DFT results

At the r²SCAN+rVV10 level, Ta in place of Hf paired with N in place of O at the 180° domain wall on (010) in polar orthorhombic (Pca21) Hf0.5Zr0.5O2 (tetragonal pattern preserved, polar layers aligned, layered cation ordering along c, charge state 0, defect at (0, 0, 0) and (0.25, -0.25, 0.25) in the nonpolar parent cell, 3-fold coordinated O site, one defect per 53 Å² of wall area) shows a shortest N bond length in the preferred domain of 1.92 Å and a Bader charge of N in its preferred domain of -1.60 e.